{"compound": "Al1 Cl4 Rb1", "space_group": "#62", "method": "r²SCAN + SOC", "valence-band spin-splitting energy [meV]": 0.00, "spin-splitting parameter α of the valence band [eV Å]": 0.00, "conduction-band spin splitting [meV]": 0.00, "conduction-band spin-splitting coefficient α [eV Å]": 0.00}
{"compound": "C₇H₁₁ClN₂O₂S", "space_group": "#2", "method": "r²SCAN + SOC", "valence-band spin-splitting energy [meV]": 0.00, "spin-splitting parameter α of the valence band [eV Å]": 0.00, "conduction-band spin splitting [meV]": 0.00, "conduction-band spin-splitting coefficient α [eV Å]": 0.00}
{"compound": "Bi2 Pb3 S6", "space_group": "#12", "method": "r²SCAN + SOC", "valence-band spin-splitting energy [meV]": 0.00, "spin-splitting parameter α of the valence band [eV Å]": 0.00, "conduction-band spin splitting [meV]": 0.00, "conduction-band spin-splitting coefficient α [eV Å]": 0.00}
{"compound": "Mo2 O8 Rb1 Y1", "space_group": "#164", "method": "r²SCAN + SOC", "valence-band spin-splitting energy [meV]": 0.00, "spin-splitting parameter α of the valence band [eV Å]": 0.00, "conduction-band spin splitting [meV]": 0.00, "conduction-band spin-splitting coefficient α [eV Å]": 0.00}
{"compound": "Ca2 O8 Sn3", "space_group": "#186", "method": "r²SCAN + SOC", "valence-band spin-splitting energy [meV]": 3, "conduction-band spin splitting [meV]": 0.00}
{"compound": "Cl9 K3 Mg2 Sn1", "space_group": "#164", "method": "r²SCAN + SOC", "valence-band spin-splitting energy [meV]": 0.00, "spin-splitting parameter α of the valence band [eV Å]": 0.00, "conduction-band spin splitting [meV]": 0.00, "conduction-band spin-splitting coefficient α [eV Å]": 0.00}
{"compound": "C₅H₁₁N", "space_group": "#14", "method": "r²SCAN + SOC", "valence-band spin-splitting energy [meV]": 0.00, "spin-splitting parameter α of the valence band [eV Å]": 0.00, "conduction-band spin splitting [meV]": 0.00, "conduction-band spin-splitting coefficient α [eV Å]": 0.00}
{"compound": "Ge1 Mg1 O4 Zn1", "space_group": "#74", "method": "r²SCAN + SOC", "valence-band spin-splitting energy [meV]": 0.00, "spin-splitting parameter α of the valence band [eV Å]": 0.00, "conduction-band spin splitting [meV]": 0.00, "conduction-band spin-splitting coefficient α [eV Å]": 0.00}